DFT results

Hf5Ge3 (P6_3/mcm) / PBEsol with spin–orbit coupling / λ_e-ph 0.25 / percentage of the electron-phonon coupling constant λ from the three lowest branches 9 % / SC transition temperature (Tc) 0.00 K / anisotropic superconducting transition temperature 0.00 K / electronic heat capacity coefficient renormalised by electron-phonon coupling 8.8 mJ/(K² mol of formula units) / DOS at E_F summed over both spin channels 0.37 per eV per atom
PdSrAs (P6_3/mmc) / r2SCAN / λ_e-ph 0.52 / percentage of the electron-phonon coupling constant λ from the three lowest branches 25 % / SC transition temperature (Tc) 1.0 K / anisotropic superconducting transition temperature 1.2 K / McMillan T_c 1.1 K / superconducting transition temperature from the Allen–Dynes formula 1.2 K
Pd2HoGe2 (I4/mmm) / r2SCAN / λ_e-ph 0.55 / percentage of the electron-phonon coupling constant λ from the three lowest branches 44 % / superconducting transition temperature neglecting 4f magnetic moments 1.1 K / superconducting critical temperature T_c in anisotropic theory with 4f magnetism ignored 1.2 K / McMillan T_c neglecting 4f magnetic moments 1.3 K / T_c (Allen-Dynes, no 4f moments) 1.3 K
YAu2Si2 (I4/mmm) / PBEsol with spin–orbit coupling / λ_e-ph 0.38 / percentage of the electron-phonon coupling constant λ from the three lowest branches 27 % / SC transition temperature (Tc) 0.16 K / anisotropic superconducting transition temperature 0.19 K / McMillan T_c 0.20 K / superconducting transition temperature from the Allen–Dynes formula 0.20 K